Simulation summary

formula, case, method, remark, loss of lattice thermal conductivity (LTC) at 300 K [%], added lattice thermal resistivity Δ(1/κL) at 300 K [m K/kW]
3C-SiC, "substitutional Zr impurity at the C site, q = 0, Zr displaced into an interstitial–vacancy-like geometry, n_def = 1 × 10²⁰ cm⁻³", PBEsol (partly with r²SCAN force constants) + T-matrix and Boltzmann transport, "the same calculation in r2SCAN missed its lab check; may not be converged in the phonon mesh; from a small supercell, whose images affect the defect strongly", 73, 5.7
c-Si, "Br at a substitutional site, defect charge +1, concentration 1e20 cm⁻³, carrier-phonon scattering not included", r²SCAN + T-matrix and Boltzmann transport, "this method missed its lab check on dopants that give free carriers; rough, as its electronic state depends on the k-points", 62, 9.9